Computed values

free-standing (111) slab of monoclinic (P21/c) Hf0.5Zr0.5O2 with 6 cation layers, Hf and Zr in alternate planes, bare, doped with 1 La for Hf and 1 interstitial H per 49 Å² cell, dopants in the middle layers | r2SCAN+rVV10 (remark: not checked against measurements) | layer-resolved mean bond-vector change on doping, cation layer 1 from either surface, face-averaged 0.02 Å | layer-resolved mean bond-vector change on doping, cation layer 2 from either surface, face-averaged 0.07 Å | layer-resolved mean bond-vector change on doping, cation layer 3 from either surface, face-averaged 0.17 Å
freestanding (001)-oriented HfO2 thin film 6 cation layers thick, cut from the ferroelectric orthorhombic Pca2_1 phase, P along c, 1×2 supercell, 2 × (OH⁻ on the P+ face, H⁺ on the P− face), 1 Si_Hf per 52 Å² cell, dopants in the central layers | r2SCAN+rVV10 (remark: not checked against measurements) | mean change on doping in the bond vectors of cation layer 1, counted from the polarization's positive face 0.05 Å | mean change on doping in the bond vectors of cation layer 2, counted from the polarization's positive face 0.07 Å | mean change on doping in the bond vectors of cation layer 3, counted from the polarization's positive face 0.24 Å | mean change on doping in the bond vectors of cation layer 4, counted from the polarization's positive face 0.33 Å | mean change on doping in the bond vectors of cation layer 5, counted from the polarization's positive face 0.14 Å | mean change on doping in the bond vectors of cation layer 6, counted from the polarization's positive face 0.08 Å